Simulation summary

MgCuAl4O8 (#216), V_O^{×} center (next to 3 Al and 1 Cu), relative to the pure elements, supercell of 28 atoms; MACE-MPA-0 (machine-learned potential); ΔE_f 4.34 eV
BaSrMg2 (Cm), (010) surface, 6.1 Å film; PBE; electron work function 2.71 eV
AlWMo (#107), (100) slab, 4.8 Å thin film; optB88-vdW (remark: doubtful: it includes the strain energy of another functional's geometry); surface energy per unit area 3.04 J/m^2
ReTe2 (#205); PBE (remark: doubtful: it includes the strain energy of another functional's geometry); ΔH_f 0.27 eV/atom
ScGaZnO4 (#160), (11-20) slab, 8.2 Å thin film; LDA; ionisation energy 6.14 eV
cuprostibite (Cu2Sb), Zn_Cu center (9-fold site), 1 in every 16 substituted; PBEsol; unit-cell edge length a 3.988 angstrom; length of lattice vector c 6.016 angstrom; ⟨d_NN⟩ (dopant site, 9-fold coordination) 2.713 angstrom; ΔV/V (per-atom volumes) 1.419 %
NiN2O6 (#205), P_N center, 1 in every 8 substituted; LDA; total spin magnetic moment of the cell 8 μ_B; maximum site-projected spin moment 1.543 μ_B
CoB (#62), (100) slab, 10.2 Å thin film; revPBE; calculated band-gap energy 0.00 eV; vs experiment: bulk CoB (Pnma): band gap = 0 eV (a metal, no gap)
YSbI6 (#146), two-dimensional crystal, 1-layer slab; PBE+D3(BJ); electron affinity χ 3.48 eV
Ta2VSi6 (C222), (001) surface, 6.5 Å film; PBE; surface energy per unit area 2.30 J/m^2
ordered Hf0.25Zr0.5Ti0.25Si (#6); PBE; unit-cell edge length a 5.240 angstrom; cell length b 3.759 angstrom; length of lattice vector c 6.885 angstrom
SrSnS3 (#62), (010) slab, 7.7 Å thin film; PBE (remark: doubtful: it includes the strain energy of another functional's geometry); surface energy per unit area 0.44 J/m^2
CuSe, slab model of the (110) surface, ≈8 Å thick, Se → Te substitution at the outermost Se sites; revPBE; density of states within about 0.2 eV of the Fermi energy 1.059 states/eV per atom
Nb2CN (#44); PBE; density of states within about 0.2 eV of the Fermi energy 0.521 states/eV per atom; average electron speed at the Fermi level 3.354 10⁵ m/s
Mo2C (#60); PET-OMat-S (machine-learned potential); ΔH_f -0.18 eV/atom; vs experiment: formation enthalpy = -52.3 kJ/mol (orthorhombic, 298 K)
rock-salt PbTe, Ag_Pb center, 1 in every 16 substituted; PBEsol; unit-cell edge length a 6.397 angstrom; ⟨d_NN⟩ (dopant site, 6-fold coordination) 3.071 angstrom; ΔV/V (per-atom volumes) -2.244 %
ordered Cd0.2Hg0.4Zn0.4Te (#44); r2SCAN; average distance d_avg from Hg to the 4 nearest atoms 2.836 angstrom
HfN (P63/mmc), neutral N vacancy, 36-atom cell; PBE; density of states within about 0.4 eV of the Fermi energy 0.261 states/eV per atom
Mg4TeSe3 (R3m), (11-20) surface, 4.3 Å film; SCAN; electron affinity χ 3.04 eV
CoNi3Si8 (#221), V_Si^{×} center, relative to the pure elements, supercell of 24 atoms; PBE; ΔE_f 1.39 eV
Rh3Al (P63/mmc), neutral Al-on-Rh antisite, 24-atom cell; PBEsol; density of states within about 0.4 eV of the Fermi energy 0.959 states/eV per atom
HfZrO4 (P-4m2), F substituting for O (next to 2 Hf), 1 in 16; SevenNet-0 (machine-learned potential); ΔE_sub 0.74 eV
Ga3Al3As5Sb (#156); PBEsol; calculated HOMO-LUMO energy gap ΔE_HL 0.000 eV
PbHgS2 (#160), (11-20) slab, 8.2 Å thin film; HSE06@PBE; calculated band-gap energy 2.17 eV
Mg3La3TlGa2 (#174); PBE; volume 26.9 Å3/atom
ordered PdSi0.5Ge0.5 (#26), Al_Si center, 1 in every 8 substituted; PET-OMat-S (machine-learned potential); ΔE_sub -0.70 eV
B2NP (#160), B_P^{×} center, 52-atom simulation cell; WC; calculated HOMO-LUMO energy gap ΔE_HL 0.000 eV
Ir2PtPdSi4 (#6), Pt_Pd^{×} center, 32-atom simulation cell; MS2; density of states within about 0.4 eV of the Fermi energy 0.159 states/eV per atom
Mg3CdZn2O6 (P3m1), F substituting for O (site 4 of 6), 1 in 18; PBE; unit-cell edge length a 3.349 angstrom; length of lattice vector c 16.34 angstrom; ⟨d_NN⟩ (dopant site, 4-fold coordination) 2.294 angstrom; ΔV/V (per-atom volumes) 1.755 %
CuPt-ordered Ga0.5Al0.5As, (11-20) slab, 10.0 Å thin film; rSCAN; ionisation energy 5.46 eV
tetrataenite (NiFe), (101) slab, 12.3 Å thin film; LDA; total magnetic moment per atom 1.66 μB per atom
BiSbSeTe2 (P21/m), sheet, 2 layers; r2SCAN+D3(BJ); electron effective mass m* 0.10 m_0